{"compound": "ZB gallium arsenide", "system": "V(As)-Si(Ga) pair, charge +1, spin 1/2, about Cs symmetry, nucleus: As with 4 Ga at 2.44 to 2.50 Å, 6.13 Å from the atom with the most spin, mean of 2 alike", "method": "DD-PBE0 on HSE06 geometries", "remark": "this charge is never the stable one", "quadrupole coupling constant e²qQ/h of ⁷⁵As [MHz]": 28.2, "N↑ − N↓ in the atom's Voronoi cell [electrons]": 0.031}